Computed values

BaPdO3 [P63mc] by BLYP => bulk modulus 64 GPa
Hf4MoC3N2 [R-3m, rhombohedral], neutral C monovacancy (V_C) (next to 3 Hf and 3 Mo), pure-element reservoirs, 30-atom supercell by PET-OMat-S (machine-learned potential) => formation energy 0.68 eV
CsSbF4 [C2, monoclinic] by DFT (PBEsol) => electron effective mass 1.45 electron masses
ordered MgS0.2Te0.8 (100) surface [I-4m2, tetragonal], 9.0 Å thick film by r2SCAN meta-GGA (remark: doubtful: the cells may differ in a second way, such as a distortion that only some of them made, so their differences needn't come from the stated change) => electron affinity 3.02 eV
Ge2Sb4S3Te5 [Cm, monoclinic], P substituting for S (P_S) (site 1 of 3), 1/9 substitution by r²SCAN+rVV10 => lattice constant a 7.124 Å, lattice constant b 4.114 Å, lattice constant c 26.81 Å, mean distance from the doped site to its 6 nearest neighbours 2.845 Å, change in volume per atom -0.172 %
TaRuCoGa (110) surface [F-43m, cubic], 4.3 Å thick film by HSE06 hybrid DFT (remark: doubtful: it includes the strain energy of another functional's geometry) => surface energy 2.39 J/m²
ordered Ge1.5Si1.5N4 [Cc, monoclinic], neutral N monovacancy (V_N) (site 6 of 8), pure-element reservoirs, 28-atom supercell by LAK (remark: doubtful: it includes the strain energy of another functional's geometry) => formation energy 4.77 eV
MgYAg6 [C2/m, monoclinic] by r²SCAN+SOC (remark: doubtful: it includes the strain energy of another functional's geometry) => formation energy -0.17 eV per atom